We ran OFR2 on Sn₂Fe₅Mn [Amm2] and found that its magnetic moment is 1.67 μB/atom.
When TiHfSi₄(110) [F222] (d_slab = 8.4 Å) is calculated with GGA-PBEsol, the E_surf is 2.39 J/m².
We ran r2SCAN meta-GGA on AlZnY₄(101) [P4/mmm] (d_slab = 10.1 Å) and found that its workfunction is 2.94 eV.
When the point defect Hg_Au (5-fold site) in AlZn₄Au₃Sr₂ [C222] (substitution level 1/9) is calculated with HSE06 hybrid DFT, the substitution energy E_sub is 0.62 eV.
We ran MS0 on Pd₄S [P4̄2₁c] and found that its D(E) averaged from about 0.4 eV below to about 0.4 eV above EF is 0.611 states/eV per atom.
When the (11-20) surface of RbCaCO3F [P-6m2] (5.1 Å film) is calculated with HSE06 hybrid DFT, the avg. NN distance rNN is 1.798 Å, the separation of the film's two opposite outermost atomic planes is 4.391 Å and the minimum atomic pair distance r_min is 1.254 Å.
When RuCs₄O₄(010) [C2/m] (d_slab = 6.6 Å) is calculated with GGA-PBEsol, the maximum site-projected spin moment is 0.931 Bohr magnetons.
We ran DFT-LDA on the neutral point defect V_Te (site 3 of 4) in Al₂Zn₃Te₆ [R3] (33-atom supercell) and found that its calculated width of the largest electronic gap close to EF is 0.888 eV and its calculated HOMO-LUMO energy gap ΔEHL is 0.888 eV.